Computed values

Within LAK on r²SCAN geometries, an O atom (bonded to 4 In; 3.37 Å from the defect) at an O vacancy holding two H (charge 0; as two H on metals; the missing O was bonded to 3 In and 1 Ga; nearest metals Ga at 2.1 Å, In at 2.2 Å, In at 2.2 Å, In at 2.3 Å and In at 3.6 Å) in a-In-Ga-O (cation ratio In:Ga = 3:1) (remark: such values missed their lab check; a learned potential made the glass) is found to have a ¹⁷O quadrupolar coupling constant C_Q of -1.72 MHz.

Within DFT-r2SCAN, an O atom (neighbours Zn at 1.92 Å (which has 4 O), Zn at 2.01 Å (4 O), Zn at 2.07 Å (4 O), Zn at 2.12 Å (5 O)) in amorphous In-Zn oxide (In:Zn = 1:5) (defect-free, quenched sample 6) (remark: not checked against measurements; a learned potential made the glass) is found to have an initial-state O 1s core-level shift (CLS) from the mean O binding energy in the defect-free film of -0.01 eV.

Ta-doped 2H-MoS$_{2}$ (P63/mmc) with 3.12% of Mo sites substituted (5.8×10²⁰ cm⁻³) (layered bulk, neutral dopants in a periodic supercell, undoped r2SCAN+rVV10 lattice parameters, without SOC) was studied in LAK on r²SCAN+rVV10 geometries (remark: not checked against measurements), where its E$_{VBM}$ − E$_{F}$ (pristine host, rigid bands, equal hole concentration) equals 0.324 eV and its g(E$_{F}$) of the undoped host in the rigid-band model at equal hole concentration equals 2.9e+21 per eV per cm³.

Pd on In's site in In3AlAs4 (space group P-43m) (an ordered alloy, in the growth that favours it most, with chemical potentials relative to the elements of -0.78 eV for Pd and -0.57 eV for In) was studied in r²SCAN+rVV10 with HSE06 band edges (remark: not checked against measurements), where its formation energy in the +1 charge state with the Fermi level at the valence band maximum equals 1.98 eV, its formation energy in the -1 charge state with the Fermi level at the valence band maximum equals 2.77 eV, its formation energy in the -2 charge state with the Fermi level at the valence band maximum equals 4.04 eV and its formation energy in the -3 charge state with the Fermi level at the valence band maximum equals 5.73 eV.